DFT results

Within PBEsol on HSE06 geometries, a complex of a silicon dopant on a hafnium site and a scandium dopant on a hafnium site in ferroelectric orthorhombic HfO2 (charge 0, spin 1/2, about C1 symmetry, nucleus: Hf with 7 O at 2.03 to 2.29 Å, 4.77 Å from the atom with the most spin) (remark: a lower, rearranged state exists; the electron may be partly the host's own) is found to have a N↑ − N↓ in the atom's Voronoi cell of 0.000 electrons.
Within LAK with a full core hole on r2SCAN geometries, the mean spectrum of 64 random O atoms in amorphous Ga-Zn oxide (Ga:Zn = 5:1) (defect-free, 1 eV broadening, energy scale calibrated to ZnO's measured peak) (remark: not checked against measurements; a learned potential made the glass) is found to have an O K-edge XANES peak cross-section (only peak) of 1.05 Mb.
Within rev-vdW-DF2, Ir(EtCp)(cod) adsorbed on Ir(100) (cod: 1,5-cyclooctadiene) is found to have an adsorption zero-point energy difference, adsorbed minus free state of -0.07 eV, a total net Bader charge summed over the adsorbate atoms of 0.23 e, a ΔΦ upon adsorption (1 adsorbate per 1.86 nm²) of -1.59 eV and a highest-frequency harmonic mode of the adsorbate of 3099 cm^-1.
a Si monovacancy near the interface between HfO2 and Si(001) (3.0 Å into the Si from interface 2, the lower (001) face of Si against HfO2, at a site bonded to 4 Si) was studied in HSE06 hybrid DFT (remark: one site in one model), where its total spin magnetisation in charge state -1 equals 1 μB, its minimum silicon–silicon separation across the vacancy in the -1 charge state equals 2.58 angstrom and its maximum Hirshfeld spin moment on a single atom (Si), charge state -1 equals 0.56 μB.